Calculated properties

Task: estimate the MACE-MPA-0 (machine-learned potential) result for a Mg dopant on an In site (site 3 of 5) in In5Ga2As2Sb5 (space group Cm) (on 1 of 15 sublattice sites).
Answer: substitution energy -0.18 eV

Q: What does BLYP give for an ultrathin sheet of chromium(III) iodide?
A: The EA is 4.54 eV.

Q: What does r2SCAN give for a Zn dopant on a Mg site in MgTiFe4 (space group F-43m) (on 1 of 4 sublattice sites) (remark: doubtful)?
A: The length of lattice vector a is 6.857 Å, the average bond length at the dopant site (16 nearest neighbors) is 2.858 Å and the relative variation of the volume per atom is -1.363 %.

Q: What does PBEsol give for the (100) surface of Y2ZrP3 (space group I4/mmm) (9.7 Å film)?
A: The workfunction is 3.72 eV.

Q: What does PBEsol give for a neutral Pd vacancy defect in Y5PdCu4 (space group P4/mmm) (40-atom supercell)?
A: The density of states within about 0.4 eV of the Fermi energy is 0.761 states/eV per atom.

Task: estimate the PBEsol+DMFT result for Mo substituting for Ta (site 1 of 2) in 6R-TaS2 (space group R3m) (1 in 8).
Answer: maximum long-time d-shell magnetic moment in the paramagnetic phase 0.608 μB and highest instantaneous on-site magnetic moment of the d electrons 1.865 μB

Q: What does HSE06 give for a neutral As vacancy in Ba2Ca2As2O (space group I4/mmm) (35-atom cell, from the pure elements) (remark: doubtful: it includes the strain energy of another functional's geometry)?
A: The formation enthalpy is 4.19 eV.

Task: estimate the vdW-DF result for a F dopant on an O site in Y4O (space group Pm-3m) (on 1 of 8 sublattice sites).
Answer: density of states within about 0.4 eV of the Fermi energy 1.171 states/eV per atom